Computed values

According to r2SCAN on HSE06 geometries, silicon-site molybdenum (MoSi) in 4H-CSi (P6_3mc) (4H polytype, charge 0, spin 1, on the quasi-cubic site of Si, about C3v symmetry, nucleus: C with 4 Si at 1.87 to 1.90 Å, 4.76 Å from the atom with the most spin, mean of 6 alike) (remark: in a test radical the isotropic part was over 25% off the all-electron value) has an isotropic ¹³C hyperfine coupling constant of 1.53 MHz and a ¹³C anisotropic hyperfine parameter b (A∥ = a + 2b) of 0.19 MHz. According to PBEsol on HSE06 geometries, substitutional nitrogen paired with substitutional aluminum (NC–AlC) in cubic C (Fd-3m) (charge +1, spin 1/2, about Cs symmetry, nucleus: C with 3 C at 1.49 to 1.51 Å and 1 Al at 1.79 Å, with the most spin, mean of 2 alike) (remark: probably depends on the cell's size) has an isotropic ¹³C hyperfine coupling constant of 9.43 MHz, a ¹³C anisotropic hyperfine parameter b (A∥ = a + 2b) of 14.7 MHz and an integrated spin magnetization in the atom's Voronoi volume of 0.117 electrons.